Calculated properties

Q: What does DFT (r2SCAN) give for cubic Li-Fe-Pd-Al compound LiFe3Pd4Al8 (space group Pm-3m)?
A: The calculated band-gap energy is 0.0 eV.